HfPtZn11 (C2/m) by r2SCAN meta-GGA -> electric field gradient V_zz at Hf 3.99 ×10²¹ V/m², quadrupole asymmetry parameter for hafnium 0.96, unsigned quadrupole coupling constant (QCC) of Hf 325 MHz, electric field gradient V_zz at Pt -3.92 ×10²¹ V/m², quadrupole asymmetry parameter for platinum 0.48
Sc6AuIn5 (Cmmm) by r2SCAN meta-GGA -> electric field gradient V_zz at Au -12.5 ×10²¹ V/m², quadrupole asymmetry parameter for gold 0.04, unsigned quadrupole coupling constant (QCC) of Au 165 MHz, highest zero-field quadrupole resonance frequency of the Au nuclei 82.6 MHz
MnCo2Ru (P4/mmm) by r2SCAN + SOC -> orbital magnetic moment of manganese with spins along c 0.023 μB, orbital magnetic moment of ruthenium with spins along c 0.067 μB, local orbital moment on Mn for spin quantisation along the a axis 0.016 μB, local orbital moment on Ru for spin quantisation along the a axis 0.060 μB
GaAl2P3 (Cc), point defect Al_i, under the most favorable growth conditions for the defect by r2SCAN with HSE06 band edges (remark: further charges may be stable) -> formation energy with the Fermi level at midgap 2.85 eV